## KSnPBr2 (space group P-6m2)
PBE results
ΔEf: -0.70 eV atom⁻¹

## ordered Sn0.5Ge0.25Si0.25 (space group R3m)
LAK results
ΔEf: 0.24 eV atom⁻¹

## BaCaYSbO6 (space group F-43m)
LDA results
remark: doubtful: it includes the strain energy of another functional's geometry
ΔEf: -2.98 eV atom⁻¹

## NdMnAl9 (space group P63/mmc)
PBE results
ΔEf: -0.20 eV atom⁻¹